First-principles data

MACE-MPA-0 (machine-learned potential) predicts that CsRbSnClI5 (Imm2) has a highest zone-centre vibration of the computed cell of 245.2 cm⁻¹.
DFT (PBEsol) predicts that monoclinic Al3In5P2Sb6 (Pm) has a highest zone-centre vibration of the computed cell of 382.9 cm⁻¹.
r2SCAN meta-GGA predicts that rutile-type SiO2 has a highest zone-centre vibration of the computed cell of 957.0 cm⁻¹.
MACE-MPA-0 (machine-learned potential) predicts that monoclinic GeHfSiO6 (P2) has a highest zone-centre vibration of the computed cell of 996.9 cm⁻¹.
AM05 predicts that rock-salt RbF (Fm-3m) has a highest zone-centre vibration of the computed cell of 172.6 cm⁻¹.
DFT (PBEsol) predicts that tetragonal HfTiO4 (hafnium titanium oxide) (I41/a) has a highest zone-centre vibration of the computed cell of 773.7 cm⁻¹.
PET-OMat-S (machine-learned potential) predicts that zinc-blende InSb (F-43m) has a highest zone-centre vibration of the computed cell of 161.2 cm⁻¹.
SevenNet-0 (machine-learned potential) gives hexagonal YLaH6O6 (P-6) a highest zone-centre vibration of the computed cell of 3707 cm⁻¹.
r2SCAN meta-GGA predicts that tetragonal Cd3F2Cl4 (I4/mmm) has a highest zone-centre vibration of the computed cell of 507.2 cm⁻¹.
DFT (PBEsol) gives rhombohedral CsPbCl3 (cesium lead chloride) (R3m) a highest zone-centre vibration of the computed cell of 262.8 cm⁻¹.
PET-MAD-S 1.6 (machine-learned potential) predicts that Th4AsP3 (Im-3m) has a highest zone-centre vibration of the computed cell of 218.1 cm⁻¹ and an energy of mixing from ThP and ThAs in the Pm-3m structure of 0.941 meV/atom.
DFT (PBE) predicts that cubic Si5C3 (P-43m) has a highest zone-centre vibration of the computed cell of 635.2 cm⁻¹ and an energy of mixing from Si and C in the Fd-3m structure of 156.5 meV/atom.